Calculated properties

* Ge₂Si₂C (R3m, no. 160), -2% biaxial strain in the (0001) plane: PBE+D3(BJ) electronic DOS in a window of about ±0.2 eV centered on the Fermi energy 0.195 states/eV per atom